First-principles data

r²SCAN run on F on O's site in amorphous InGaZnO4 (cooled at 270 K/ps), charge -1, as a fluoride ion, with two electrons trapped near it, with F bonded to Ga at 1.91 Å, Zn at 2.08 Å, In at 2.26 Å (remark: a learned potential made the glass; in a larger cell the conduction band may take its electrons) finished: highest harmonic wavenumber of the defect with the host atoms frozen = 417 cm⁻¹, Bader charge on that F atom = -0.77 e
HSE run on free-standing 1T-PtS2 monolayer with P at the S site (remark: such sites, shapes and spins missed their lab check) finished: total spin magnetisation (q = -1) = 0.0 Bohr magnetons, nearest-neighbor P–Pt distance in charge state -1 = 2.37 Å, Bader charge of the P atom in charge state -1 = 0.28 e